| compound | system | method | result |
|---|---|---|---|
| [TaO(C2HO4)(C2O4)(H2O)2] species in an aqueous medium | pentagonal bipyramidal, singlet, ligand bound by 4 carboxyl O, protonated at carboxyl O; ligand, in any protonation state: oxalate | ωB97M-V/SMD//B3LYP-D4 with no outer waters | minimum WBI of the Ta–O bonds to the ligand's carboxyl donor atoms 0.35; highest Wiberg bond index for coordination of the ligand's carboxyl oxygen to tantalum 0.56; Ta–oxo Wiberg bond index 1.85; smallest Wiberg bond order among the Ta–OH2 bonds 0.24; largest Ta–water Wiberg bond order 0.39 |
| aqueous [Ta(C3H2O4)(OH)3(H2O)] | distorted octahedral, singlet, ligand bound by 2 carboxyl O; ligand, in any protonation state: malonate | ωB97M-V/SMD//B3LYP-D4 with no outer waters | minimum WBI of the Ta–O bonds to the ligand's carboxyl donor atoms 0.57; highest Wiberg bond index for coordination of the ligand's carboxyl oxygen to tantalum 0.59; lowest Ta–OH Wiberg bond index 0.97; maximum tantalum–hydroxide bond order (Wiberg) 0.99; Ta–OH₂ bond order (Wiberg) 0.29 |
| aqueous [Ta(C2O4)(OH)4]⁻ | distorted octahedral, singlet, ligand bound by 2 carboxyl O; ligand, in any protonation state: oxalate | ωB97M-V/SMD//B3LYP-D4 with no outer waters | minimum WBI of the Ta–O bonds to the ligand's carboxyl donor atoms 0.40; highest Wiberg bond index for coordination of the ligand's carboxyl oxygen to tantalum 0.47; lowest Ta–OH Wiberg bond index 0.85; maximum tantalum–hydroxide bond order (Wiberg) 0.95 |